| crystal | symmetry | case | method | remark | energy of substitution [eV] |
|---|---|---|---|---|---|
| Ga3Al3PAs5 | P1 | S substituting for As (site 2 of 5), 1 in 10 | AM05 | doubtful: it includes the strain energy of another functional's geometry | 0.2 |